DFT results

| crystal | case | functional | remark | isotropic part of the ²⁹Si hyperfine tensor [MHz] | ²⁹Si anisotropic hyperfine parameter b (with A∥ = a + 2b) [MHz] |
|---|---|---|---|---|---|
| 4H-carborundum | point defect Au_Si, 4H polytype, charge -2, spin 1/2, on the hexagonal site of Si, about Cs symmetry, nucleus: Si with 4 C at 1.84 to 1.90 Å, 3.07 Å from the atom with the most spin, mean of 2 alike | r²SCAN on HSE06 geometries | rough, as it's sensitive to the k-mesh; the isotropic part lacks core polarization | 17.1 | -0.55 |